Calculated properties

r²SCAN, with independent particles gives MgFe6Ge6 (magnesium iron germanide) in P6/mmm a film k at 365 nm of 2.78 and a film RI at 365 nm of 3.33.

the bands' velocities (r²SCAN, with PBEsol's spin-orbit correction) gives CuZn3Te4 (copper zinc telluride) in P-43m a r2SCAN plasma energy including any spin-orbit correction of 2.67 eV.

Boltzmann equation in r²SCAN predicts that La2(CN2)3 in C2/m has a Wigner coherence term as a fraction of the total lattice thermal conductivity at 300 K (r2SCAN, Boltzmann transport) of 4.64 %, a κL anisotropy (max/min) at 300 K from the r²SCAN phonon BTE of 2.23, a smallest principal value of the lattice thermal conductivity tensor at 300 K calculated with the r²SCAN functional of 3.36 W/(m·K), an average phonon linewidth-to-frequency ratio at 300 K from the Boltzmann transport equation with r2SCAN of 2.68 % and an average lattice thermal conductivity at 300 K from the Boltzmann transport equation with r2SCAN of 5.08 W/(m·K).

r²SCAN gives HfGa4C4 (hafnium gallium carbide) in P-3m1 an enthalpy of formation of 0.11 eV per atom.

phonons at Γ and the response to a field (r²SCAN+rVV10) gives MgBeSn2As4 (magnesium beryllium tin arsenide) in I-4 a static relative permittivity supplied to AMSET of 13.1 and a polar phonon effective energy ħω_eff of 30 meV.

DD-RSH-CAM with spin-orbit coupling gives ScInTe3 (scandium indium telluride) in Cmc21 a calculated energy gap of 1.20 eV.

r²SCAN gives cadmium tin phosphide chalcopyrite an ε(0) of 13.5. Experiment gives it a static permittivity of 11.8 (chalcopyrite, 300 K, unpolarized, infrared).

r²SCAN+U predicts that Zn3In2Te6 (zinc indium telluride) in C2 has a mass per unit volume of 5.57 g/cc and an E_compound − E_competing phases of 9 meV per atom.